Calculated properties

Q: What does AM05 give for the neutral C<sub>i</sub> defect in Fe<sub>3</sub>CoSi<sub>4</sub> (R3, no. 146) (32-atom cell, chemical potentials of the pure elements) (remark: doubtful: it includes the strain energy of another functional's geometry)?
A: The E<sub>form</sub> is 3.2 eV.

Task: estimate the PET-MAD-S 1.6 (machine-learned potential) result for Ta5S8 (C2/m) (remark: doubtful: it includes the strain energy of another functional's geometry).
Answer: formation energy -1.2 eV atom⁻¹

Task: estimate the r²SCAN result for a neutral Nb-on-Ge antisite in Ti3Nb2Ge3 (P63/mcm) (32-atom cell).
Answer: mean outward relaxation of the nearest neighbours around the defect 0.045 angstrom and max. displacement of host atoms 0.247 angstrom

Q: What does HSE12s give for the Pd<sub>Ru</sub> defect in VRuCoSi<sub>3</sub> (R3m, no. 160) (site fraction 1/4)?
A: The electronic density of states near the Fermi level (within about 0.4 eV) is 0.383 states/eV per atom.

Task: estimate the HSE06 result for the neutral V<sub>Al</sub> defect in InGaAlP<sub>3</sub> (Cc, no. 9) (36-atom cell, chemical potentials of the pure elements) (remark: doubtful: it includes the strain energy of another functional's geometry).
Answer: E<sub>form</sub> 5.6 eV

Task: estimate the N12 result for the Cu<sub>Zn</sub> defect in RbZnInAs<sub>2</sub> (C2/m, no. 12) (site fraction 1/6) (remark: doubtful: it includes the strain energy of another functional's geometry).
Answer: substitutional energy 0.6 eV

Task: estimate the r²SCAN result for the S<sub>Se</sub> defect in Ba<sub>2</sub>Ag<sub>2</sub>SeTeF<sub>2</sub> (P4mm, no. 99) (site fraction 1/4).
Answer: lattice parameter along the a axis 4.435 angstrom, lattice parameter c 9.609 angstrom, mean dopant–neighbour distance over the 4 closest atoms 2.721 angstrom and per-atom volume change ΔV/V<sub>0</sub> -0.673 %

Q: What does LDA give for the Ag<sub>Zn</sub> defect in stannite-type Cu<sub>2</sub>ZnSiTe<sub>4</sub> (site fraction 1/4)?
A: The calculated occupied-unoccupied gap is 0.000 eV.

Task: estimate the HSE06 result for a neutral N interstitial in ScInN2 (C2/c) (32-atom cell) (remark: doubtful).
Answer: calculated maximum bandgap in the neighbourhood of the Fermi energy 1.035 eV

Q: What does r²SCAN give for the neutral V<sub>Se</sub> defect (site 1 of 2) in Sc<sub>4</sub>GeSe<sub>3</sub> (I4/mmm, no. 139) (supercell of 32 atoms)?
A: The electronic density of states near the Fermi level (within about 0.4 eV) is 0.420 states/eV per atom.

Task: estimate the PBEsol result for the (110) surface of ordered Ta<sub>0.375</sub>Nb<sub>0.625</sub> (P4/mmm, no. 123) (4.6 Å thick layer).
Answer: calculated E<sub>g</sub> 0.0 eV

Task: estimate the HISS result for the (10-10) surface of CsMnBr3 (P63/mmc) (6.5 Å film) (remark: not the ground state).
Answer: ionisation energy 6.4 eV

Task: estimate the r²SCAN result for the neutral V<sub>Ir</sub> defect (site 4 of 4) in ZrTa<sub>2</sub>Ir<sub>9</sub> (P4/mmm, no. 123) (supercell of 24 atoms).
Answer: mean outward relaxation of the nearest neighbours around the defect -0.021 angstrom and max. displacement of host atoms 0.124 angstrom

Task: estimate the r²SCAN result for BaSrPt<sub>2</sub>Pb<sub>6</sub> (Amm2, no. 38).
Answer: cell volume per atom 30 Å3/atom

Task: estimate the HISS result for the (010) surface of Fe<sub>2</sub>Zr<sub>3</sub>Si<sub>4</sub> (C2/m, no. 12) (5.8 Å thick layer).
Answer: work function Φ 4.4 eV

Task: estimate the LDA result for the (010) surface of CaH2F4 (Fddd) (12.6 Å film).
Answer: ionisation energy 8.8 eV